Calculated properties

Within r2SCAN, LaMg2Ag in Cmcm is found to have an interband ε2 (0.5 eV) of 63, an interband ε2 (0.75 eV) of 43, an interband ε2 (1 eV) of 32, an interband ε2 (1.25 eV) of 32, an interband ε2 (1.5 eV) of 37 and an interband ε2 (2 eV) of 19. Within r2SCAN, CaLaY2In4 in R-3m is found to have an interband ε2 (0.5 eV) of 35, an interband ε2 (0.75 eV) of 27, an interband ε2 (1 eV) of 26, an interband ε2 (1.25 eV) of 29, an interband ε2 (1.5 eV) of 30 and an interband ε2 (2 eV) of 26. HfNiZnAl in F-43m was studied in r2SCAN, where its interband ε2 (3 eV) equals 15 and its interband ε2 (5 eV) equals 11. Ba2Pt6ZnAs in C2/m was studied in r2SCAN, where its interband ε2 (0.5 eV) equals 29, its interband ε2 (0.75 eV) equals 25, its interband ε2 (1 eV) equals 22, its interband ε2 (1.25 eV) equals 20, its interband ε2 (1.5 eV) equals 19 and its interband ε2 (2 eV) equals 20. the Sc-Ru-Cd compound Sc3Ru2Cd in P4/mmm was studied in r2SCAN, where its interband ε2 (3 eV) equals 11 and its interband ε2 (5 eV) equals 10. Within r2SCAN, the Y-Sc-Pd-Cu compound YScPdCu in F-43m is found to have an interband ε2 (0.5 eV) of 41, an interband ε2 (0.75 eV) of 19, an interband ε2 (1 eV) of 12, an interband ε2 (1.25 eV) of 7.0, an interband ε2 (1.5 eV) of 7.4 and an interband ε2 (2 eV) of 8.1. Within r²SCAN+rVV10, the tantalum iridium telluride Ta2IrTe6 in C2/m is found to have an interband ε2 (3 eV) of 9.5 and an interband ε2 (5 eV) of 11. Within r2SCAN, NiAs-type chromium monotelluride is found to have an interband ε2 (0.5 eV) of 44, an interband ε2 (0.75 eV) of 25, an interband ε2 (1 eV) of 12, an interband ε2 (1.25 eV) of 8.7, an interband ε2 (1.5 eV) of 6.0 and an interband ε2 (2 eV) of 3.9. Within r2SCAN, PdGeSe in Pca2_1 is found to have an interband ε2 (3 eV) of 20 and an interband ε2 (5 eV) of 7.3. Within r2SCAN, the Hf-Ir-Pd compound HfIrPd2 in P4/mmm is found to have an interband ε2 (0.5 eV) of 21, an interband ε2 (0.75 eV) of 21, an interband ε2 (1 eV) of 27, an interband ε2 (1.25 eV) of 20, an interband ε2 (1.5 eV) of 15 and an interband ε2 (2 eV) of 23. Within r2SCAN, La4Ni3Ru in Pmm2 is found to have an interband ε2 (0.5 eV) of 67, an interband ε2 (0.75 eV) of 45, an interband ε2 (1 eV) of 40, an interband ε2 (1.25 eV) of 34, an interband ε2 (1.5 eV) of 32 and an interband ε2 (2 eV) of 27. Within r2SCAN, the Ca-Mg-Ga compound CaMgGa in Pmmn is found to have an interband ε2 (3 eV) of 7.9 and an interband ε2 (5 eV) of 4.3. the barium aluminum silicide Ba3Al2Si2 in Immm was studied in r2SCAN, where its interband ε2 (3 eV) equals 14 and its interband ε2 (5 eV) equals 6.0. NaIr3B2 in P6/mmm was studied in r2SCAN, where its interband ε2 (0.5 eV) equals 7.4, its interband ε2 (0.75 eV) equals 16, its interband ε2 (1 eV) equals 45, its interband ε2 (1.25 eV) equals 27, its interband ε2 (1.5 eV) equals 11 and its interband ε2 (2 eV) equals 5.7. the Y-Mg-Ag compound YMgAg4 in C2/m was studied in r2SCAN, where its interband ε2 (0.5 eV) equals 45, its interband ε2 (0.75 eV) equals 28, its interband ε2 (1 eV) equals 26, its interband ε2 (1.25 eV) equals 24, its interband ε2 (1.5 eV) equals 18 and its interband ε2 (2 eV) equals 11. Within r2SCAN, the Ba-Pd-Pt-In compound Ba2PdPt4In3 in P-4m2 is found to have an interband ε2 (0.5 eV) of 64, an interband ε2 (0.75 eV) of 54, an interband ε2 (1 eV) of 30, an interband ε2 (1.25 eV) of 20, an interband ε2 (1.5 eV) of 14 and an interband ε2 (2 eV) of 12. LaNiCuGaSn in P4/nmm was studied in r2SCAN, where its interband ε2 (3 eV) equals 10 and its interband ε2 (5 eV) equals 8.3. PtCu3 in I4/mmm was studied in r2SCAN, where its interband ε2 (0.5 eV) equals 78, its interband ε2 (0.75 eV) equals 54, its interband ε2 (1 eV) equals 40, its interband ε2 (1.25 eV) equals 37, its interband ε2 (1.5 eV) equals 26 and its interband ε2 (2 eV) equals 18. Within r2SCAN, the La-Zn-Al compound La2Zn12Al5 in R-3m is found to have an interband ε2 (3 eV) of 17 and an interband ε2 (5 eV) of 5.2. the Mg-Pt-Al compound Mg2Pt2Al3 in C2/m was studied in r2SCAN, where its interband ε2 (0.5 eV) equals 62, its interband ε2 (0.75 eV) equals 39, its interband ε2 (1 eV) equals 24, its interband ε2 (1.25 eV) equals 16, its interband ε2 (1.5 eV) equals 16 and its interband ε2 (2 eV) equals 20. Within r2SCAN, the calcium nickel zinc germanide CaNiZnGe2 in I-4m2 is found to have an interband ε2 (0.5 eV) of 34, an interband ε2 (0.75 eV) of 27, an interband ε2 (1 eV) of 17, an interband ε2 (1.25 eV) of 11, an interband ε2 (1.5 eV) of 8.0 and an interband ε2 (2 eV) of 11. Within r2SCAN, the Cu-Ag-Au compound Cu2Ag2Au7 in Imm2 is found to have an interband ε2 (0.5 eV) of 127, an interband ε2 (0.75 eV) of 44, an interband ε2 (1 eV) of 18, an interband ε2 (1.25 eV) of 10, an interband ε2 (1.5 eV) of 6.8 and an interband ε2 (2 eV) of 7.0. Within r2SCAN, the Y-Mg-Pt compound YMgPt4 in F-43m is found to have an interband ε2 (0.5 eV) of 27, an interband ε2 (0.75 eV) of 65, an interband ε2 (1 eV) of 57, an interband ε2 (1.25 eV) of 24, an interband ε2 (1.5 eV) of 19 and an interband ε2 (2 eV) of 19. La3BiNTe in P2_1/m was studied in r²SCAN+rVV10, where its interband ε2 (3 eV) equals 7.0 and its interband ε2 (5 eV) equals 8.5.